First-principles data

Q: What does r2SCAN give for CuGa<sub>2</sub>Pt<sub>4</sub>Y (space group R-3m)?
A: The electronic density of states at the Fermi level N(E<sub>F</sub>) is 0.35 per eV per atom.